Calculated properties

Within r2SCAN-D4//ωB97X-D3(BJ), the electron-attachment-induced fragmentation of vapor-phase SiH(SiH<sub>3</sub>)<sub>2</sub> into Si(SiH<sub>3</sub>)<sub>2</sub>⁻ and neutral H (remark: not checked against measurements) is found to have a thermochemical threshold energy at 0 K of 0.99 eV.

Within ωB97M-V/SMD//B3LYP-D4 with no outer waters, the aqueous [CrCl(OH)(H<sub>2</sub>O)<sub>4</sub>]⁺ ion (six-coordinate octahedral, total spin 3/2) is found to have an intrinsic atomic orbital charge on Cr of 1.47 e, an intrinsic atomic orbital charge on the Cl ligand of -0.61 e, an intrinsic atomic orbital charge on the hydroxide ligand of -0.55 e, a mean intrinsic atomic orbital charge per water ligand of 0.17 e, an intrinsic atomic orbital charge on the most positive H of 0.445 e and a spin population on Cr of 2.91.

A Zn atom (bonded to 5 O; 2.44 Å from the defect) at interstitial H (charge -1; as a hydroxyl; nearest metals Ga at 2.3 Å, Ga at 2.4 Å, Zn at 2.4 Å, In at 2.6 Å and Zn at 2.7 Å) in InGaZnO<sub>4</sub> (amorphous) was studied in LAK on r2SCAN geometries (remark: such values missed their lab check; a learned potential made the glass; it may ionize in a larger cell; metals trap two of the electrons, and in HSE06 such forms are almost never as stable as charge +1; includes a lasting rearrangement of the glass), where its quadrupole coupling C_Q of ⁶⁷Zn equals 22.2 MHz.

H_i near the m-HfO<sub>2</sub>(001)/a-SiO<sub>2</sub> interface (0.5 Å into the amorphous SiO2 from interface 2, bonded to 1 O at charge +1, bonded to 2 Hf at charge -1, Fermi level at the VBM of monoclinic HfO2, against H2 molecules) was studied in r2SCAN meta-GGA (remark: one site in one model; the H stays a proton, with its electrons on the stack's own atoms; not checked against measurements), where its formation energy (charge 0) equals 1.23 eV.